Simulation summary

A two-dimensional structure of Janus SnSSe in P3m1 (4 layers) was studied in DFT (PBEsol) (remark: doubtful), where its ionisation energy equals 6.36 eV.
Within DFT (PBE), C on the N site (site 2 of 4) in Si2GeN4 in P2_1/m (1 in 16) is found to have a total spin moment per cell of 0.999 Bohr magnetons and a largest on-site spin moment of 0.353 Bohr magnetons.
The (11-20) surface of LiBiO3 (lithium bismuth oxide) in R-3c (10.9 Å film) was studied in DFT (PBE), where its specific surface energy equals 0.98 J/m².
Within MACE-MPA-0 (machine-learned potential), CsRbSnI6 (cesium rubidium tin iodide) in F-43m is found to have a bulk modulus B of 9 GPa.